First-principles data

When Al3Co4Nb (I4/mmm, no. 139) (+1% biaxial strain in the (001) plane) is calculated with DFT-r2SCAN, the net magnetization is 0.28 Bohr magnetons per atom.
We ran vdW-DF-cx on CN2Ni (P6_3/mmc, no. 194) (on the lattice of PbCN2) and found that its net magnetization is 0.47 Bohr magnetons per atom.
We ran SCAN on Fe2MnNi5 (Cmmm, no. 65) and found that its net magnetization is 1.59 Bohr magnetons per atom.
We ran DFT-PBEsol on CoPd5 (P-62m, no. 189) (spins up-up-down) and found that its net magnetization is 0.23 Bohr magnetons per atom.
When Fe2MgMnN (P4/mmm, no. 123) (+2% biaxial strain in the (001) plane, other dimensions held) is calculated with LDA+SOC, the net magnetization is 0.78 Bohr magnetons per atom.
When AsCuNpO (P4/nmm, no. 129) is calculated with DFT-r2SCAN, the net magnetization is 0.78 Bohr magnetons per atom.
When As3Ir4MnNd2 (P-4m2, no. 115) is calculated with PBEsol+SOC, the net magnetization is 0.87 Bohr magnetons per atom.
We ran DFT-PBEsol on Ba2CaO6Ru (I4/m, no. 87) (remark: not the ground state) and found that its net magnetization is 0.19 Bohr magnetons per atom.